Simulation summary

Within DFT (r2SCAN), a (10-10) film of GdPt2In (about 8 Å thick, with Y for the outermost Gd) (remark: doubtful) is found to have a density of states within about 0.2 eV of the Fermi level of 0.484 states/eV per atom.
Ba2Pt4AsP [F222] was studied in DFT (PBEsol), where its volume equals 26.5 Å³ per atom.
Within PET-OMat-S (machine-learned potential), Cd substituting for Ga (5-fold site) in La2Au4ZnGa3 [P-4m2] (1 in 12) is found to have a substitution energy of 0.68 eV.
The (10-10) surface of CoPdSn2 [P-3m1] (6.8 Å film) was studied in DFT (PBEsol), where its surface energy equals 1.25 J/m².
The (110) surface of HfTiNbPd [P4mm] (6.9 Å film) was studied in PET-MAD-S 1.6 (machine-learned potential), where its surface energy equals 2.00 J/m².
A (110)-oriented slab of ytterbium disilicate (Yb2Si2O7) (about 11 Å thick, with S for the outermost O) was studied in hybrid DFT (HSE06) (remark: 4f levels left out), where its calculated smallest direct gap equals 5.348 eV.
Within OFR2, InBNP [Cm] is found to have a calculated band gap of 0.00 eV.
Pt4Ag [R-3m] was studied in optPBE-vdW, where its density of states within about 0.2 eV of the Fermi level equals 1.376 states/eV per atom.
chalcopyrite CuBSe2(110) (5.6 Å film) was studied in hybrid DFT (HSE06), where its ionization energy equals 6.01 eV.
Within DFT (r2SCAN), a (110)-oriented slab of PtCuAl (about 8 Å thick, with Co for the outermost Cu) is found to have a magnetic moment of 0.36 μB per atom.
Within r²SCAN+rVV10, Pd_Pt (site 2 of 3) in Ti4CoPt3Si4 [Pm] (1 in 6) is found to have a density of states within about 0.4 eV of the Fermi level of 0.530 states/eV per atom.
A two-dimensional crystal of Ga2SeS [R3m] (2 layers) was studied in rev-vdW-DF2, where its electron effective mass equals 0.18 electron masses.
Within DFT-LDA, Hf3Co2Zn3 [P31m] is found to have a density of states within about 0.4 eV of the Fermi level of 0.673 states/eV per atom.
Cd5ZnS2Se4 [P31m] was studied in DFT (PBEsol) (remark: without LO-TO splitting), where its highest zone-center phonon equals 282 cm⁻¹.
Within HISS, the (010) surface of BaSbAs [P21/m] (8.5 Å film) (remark: doubtful) is found to have a work function of 3.59 eV.
A neutral Fe vacancy (site 1 of 4) in Fe13Co3 [P4/mmm] (32-atom cell, Fe-rich) was studied in BEEF-vdW (remark: doubtful: it includes the strain energy of another functional's geometry), where its formation energy equals 2.05 eV.